First-principles data

We ran r²SCAN on InAlPAs (space group P2221) and found that its bulk modulus is 73 GPa.
When Ba<sub>3</sub>Al<sub>2</sub>MoO<sub>9</sub> (space group P-3m1) (at 4 GPa) is calculated with GGA-PBEsol, the lowest zone-center optical phonon frequency (negative if imaginary) is 119.8 1/cm.
When Al<sub>4</sub>RhNi (space group I422) is calculated with optB86b-vdW, the volume per atom is 15.0 A^3/atom.
When RuPtCuAl<sub>3</sub> (space group I4/mmm) is calculated with GGA-PBEsol, the enthalpy of formation is -0.68 eV per atom.
When GaY<sub>2</sub>BP<sub>4</sub> (space group Pm) (on the lattice of GaIn2BP4) is calculated with r²SCAN, the lowest zone-center optical phonon frequency (negative if imaginary) is 34.68 1/cm.
We ran DFT-LDA on NiAuPb2 (space group P-3m1) (-1.2% biaxial strain in the (10-10) plane) and found that its D(E) averaged from about 0.2 eV below to about 0.2 eV above E<sub>F</sub> is 0.543 states/eV per atom, its ⟨v<sub>F</sub>⟩ is 7.027 10⁵ m/s, its strain energy is 2.674 meV per atom and its avg. in-plane stress (+ = tension) is -1.627 GPa.
When Cd3Zn3S2Se4 (space group P3m1) (-1.6% uniaxial strain along [1-100]) is calculated with PET-OMat-S (machine-learned potential), the volume per atom is 25.3 A^3/atom.
When Ca<sub>2</sub>CdTe<sub>3</sub> (space group P-3m1) (on the lattice of Ca2MgTe3) is calculated with r²SCAN+D4 (remark: without LO-TO splitting), the highest phonon wavenumber at q = 0 (without LO–TO splitting) is 231 1/cm.
When Pb<sub>2</sub>CaAsBr<sub>2</sub>Cl (space group P4/mmm) (on the lattice of Pb2CaSbBr2Cl) is calculated with r²SCAN, the average distance from each atom to its closest neighbor is 3.089 Å and the mean As-site bond distance (CN = 6) is 3.108 Å.
We ran GGA-PBEsol on NaLuTe<sub>2</sub> (space group R-3m) and found that its C<sub>33</sub> is 47.20 GPa, its C<sub>44</sub> is 19.49 GPa, its highest zone-center phonon frequency of the computed cell is 158.5 1/cm, its Poisson's ratio from the Hill-averaged bulk and shear moduli is 0.242, its polycrystalline longitudinal elastic wave velocity v<sub>l</sub> is 3.098 km s⁻¹ and its aggregate shear-wave velocity V<sub>S</sub> is 1.807 km s⁻¹.
When InGaPAs (space group P3m1) (+1.6% biaxial strain in the (10-10) plane) is calculated with r²SCAN, the lowest zone-center optical phonon frequency (negative if imaginary) is 35.19 1/cm.
When Mo<sub>3</sub>Rh (space group Immm) is calculated with SG4, the volume per atom is 15.0 A^3/atom.
We ran GGA-PBEsol on Cu<sub>2</sub>CaGeTe<sub>4</sub> (space group I-42m) (-1.6% biaxial strain in the (100) plane) and found that its theoretical energy band gap is 0.48 eV.
When Sb<sub>3</sub>AlNAs<sub>3</sub> (space group Cm) (-1.5% biaxial strain in the (001) plane) is calculated with GGA-PBEsol, the longest Al bond length in the first coordination shell is 1.856 Å and the ε<sub>⊥</sub> (normal to the (001) plane) is 1.472 %.
We ran r²SCAN+D3(BJ) on Nb<sub>2</sub>ZnCl<sub>6</sub> (space group C2/m) (on the lattice of Nb2CdCl6) (remark: without LO-TO splitting) and found that its highest phonon wavenumber at q = 0 (without LO–TO splitting) is 343 1/cm.
When Sr2V2O7 (space group C2/m) is calculated with vdW-DF-C09, the m<sub>h</sub>* (harmonic average over directions) is 2.734 m_e.
We ran rVV10 on Sn<sub>3</sub>Se<sub>4</sub>Te<sub>2</sub> (space group P-3m1) (remark: without LO-TO splitting) and found that its highest phonon wavenumber at q = 0 (without LO–TO splitting) is 205 1/cm.
We ran GGA-PBEsol on Ga3AlAs2Sb2 (space group Cmm2) (remark: without LO-TO splitting) and found that its highest phonon wavenumber at q = 0 (without LO–TO splitting) is 330 1/cm.
We ran r²SCAN+D3(BJ) on ScFClI (space group R3m) and found that its lowest zone-center optical phonon frequency (negative if imaginary) is 96.37 1/cm.
We ran r²SCAN+D4 on Ca<sub>4</sub>N<sub>2</sub>ClI (space group R-3m) (+1.2% biaxial strain in the (11-20) plane) and found that its theoretical energy band gap is 2.65 eV.
When LaLuSeS (space group Cm) is calculated with r²SCAN, the D(E) averaged from about 0.4 eV below to about 0.4 eV above E<sub>F</sub> is 0.423 states/eV per atom and the highest zone-center phonon frequency of the computed cell is 288.7 1/cm.
When SnPb<sub>2</sub>SiO<sub>8</sub> (space group C2/m) is calculated with GGA-PBEsol, the bulk modulus is 167 GPa.
When Rb2VCl3F (space group Immm) (+0.8% uniaxial strain along [001]) is calculated with r²SCAN (remark: not the ground state), the largest local magnetic moment (spin contribution) is 2.408 Bohr magnetons, the strain energy is 0.235 meV per atom and the uniaxial stress σ (positive in tension) is 0.373 GPa.
We ran HSE on Ga<sub>2</sub>Al<sub>3</sub>Sb<sub>5</sub> (space group I-4m2) and found that its theoretical minimum direct band gap is 1.487 eV.